First-principles data

* a-InGaZnO<sub>4</sub> at a low density of 5.53 g/cm³, O atom (bonded to 2 In, 1 Ga and 1 Zn; 3.98 Å from the defect) at an O vacancy (charge +2; the missing O was bonded to 3 In and 1 Ga; nearest metals Ga at 2.1 Å, In at 2.4 Å, In at 2.4 Å, In at 2.6 Å and In at 3.1 Å): DFT-r2SCAN (remark: not checked against measurements; a learned potential made the glass; without the cell's charged background, about 0.2 eV higher per unit of positive charge; with the core hole its sign may differ) initial-state O 1s binding-energy shift (relative to its element's mean in the defect-free film) 0.21 eV, initial-state O 1s binding-energy shift (relative to the same atom without the defect) -0.12 eV